Calculated properties

As4SeS3Br4 (No. 8) was studied in rVV10, where its E_f equals -0.46 eV per atom.

Within HSE06 hybrid DFT, neutral Ag_La in La2Rh4AgAs3 (No. 115) (30-atom cell) is found to have a near-Fermi-level density of states (DOS, window half-width ≈ 0.4 eV) of 0.366 states/eV per atom.

Ga3Al2P4Sb (No. 44) was studied in PET-OMat-S (machine-learned potential), where its arithmetic mean of the Voigt and Reuss shear moduli equals 40.43 GPa, its Young's modulus (Voigt–Reuss–Hill average) equals 101.5 GPa, its ν (Hill average) equals 0.255, its HV (empirical estimate) equals 6.106 GPa, its longitudinal sound velocity vl (polycrystalline) equals 5.726 km/s and its aggregate shear-wave velocity VS equals 3.283 km/s.

Within HSE12, the (110) surface of CsBeCl3 (C2/m) (14.0 Å film) (remark: doubtful: it includes the strain energy of another functional's geometry) is found to have a surface energy σ of 0.10 J m⁻².

Within optB88-vdW+U, CrGeO4 (No. 109) is found to have a magnetic moment per atom of 0.33 μB per atom.

Within PET-MAD-S 1.6 (machine-learned potential), neutral Vac_P in Zr4GeP2 (No. 11) (28-atom cell, from the pure elements) is found to have a ΔEf of 3.98 eV.

Within r2SCAN meta-GGA, CaSn2Se3 (No. 12) (remark: doubtful) is found to have an electron effective mass of 0.18 m_e.

Ga6N2P3As (No. 156) was studied in r2SCAN+rVV10, where its calculated energy separation between the highest filled and lowest empty states equals 0.000 eV.

Within r2SCAN meta-GGA, LaPd4Pt2Sb (No. 115) is found to have a calculated density of 12.75 g/cm3, a nearest-neighbor distance averaged over all atoms of 2.842 Å, an average distance from Pd to its 12 nearest neighbors of 2.917 Å and an average distance from Pt to its 12 nearest neighbors of 2.917 Å.

A 2D form of PtSSe (No. 164) (2 layers) was studied in DFT-LDA, where its ionization potential (IP) equals 6.18 eV.

Within PET-OMAD-S (machine-learned potential), the (100) surface of Y4N3 (I4/mmm) (12.2 Å film) is found to have a surface energy σ of 0.91 J m⁻².

Ir2Sn3 (110) (No. 15) (10.3 Å film) was studied in BLYP, where its work function φ equals 3.87 eV.

The (100) surface of LaPtGa2Al (Imm2) (4.3 Å film) was studied in r2SCAN+SOC, where its near-Fermi-level density of states (DOS, window half-width ≈ 0.2 eV) equals 0.855 states/eV per atom.

Within r2SCAN meta-GGA, the (100) surface of Ti2Au3 (P4/nmm) (11.8 Å film) is found to have a magnetic moment per atom of 0.18 μB per atom.

Within HSE06 hybrid DFT, Sn3Ge2Se10 (P-3m1) is found to have a near-Fermi-level density of states (DOS, window half-width ≈ 0.4 eV) of 0.172 states/eV per atom.

Within DFT (PBEsol), the (110) surface of Sr3BeN2O (P4/mmm) (7.9 Å film) is found to have a surface energy σ of 0.60 J m⁻².

O_F in NiRhF6 (No. 148) (4.17% O) was studied in HSE06 hybrid DFT, where its unit-cell edge length a equals 5.061 Å, its lattice parameter c equals 13.49 Å, its mean distance between the dopant and its 2 nearest neighbours equals 1.880 Å and its volume change per atom equals -0.377 %.

Co_Ni in Pt3Ni (No. 47) (1 in 8) was studied in DFT (PBEsol), where its near-Fermi-level density of states (DOS, window half-width ≈ 0.4 eV) equals 1.514 states/eV per atom, its spin polarization near the Fermi level equals -20.44 %, its total magnetic moment per cell equals 11.38 μ_B and its largest on-site spin moment equals 2.001 μ_B.

Ge_As (site 1 of 2) in TaNbAsP (No. 9) (1 in 8) was studied in N12, where its energy of substitution equals 0.92 eV.

Nb3Co (No. 223) was studied in DFT-LDA, where its calculated electronic band gap equals 0.00 eV.

Within HISS, the (010) surface of Sc2MnNiO6 (P21/c) (8.0 Å film) (remark: not the ground state) is found to have a magnetic moment per atom of 0.50 μB per atom.

HfTi2Mn8Zn (No. 156) was studied in r2SCAN meta-GGA (remark: doubtful: a missing or small moment may come from starting with too little spin, or none), where its E_f equals 0.09 eV per atom.

Within DFT (PBEsol), a neutral Pt vacancy in MgScPtCu (F-43m) (32-atom cell) is found to have a near-Fermi-level density of states (DOS, window half-width ≈ 0.4 eV) of 0.582 states/eV per atom.

P_N in La6Sn2NO (No. 225) (1 in 4) was studied in WC (remark: doubtful: it includes the strain energy of another functional's geometry), where its energy of substitution equals 2.30 eV.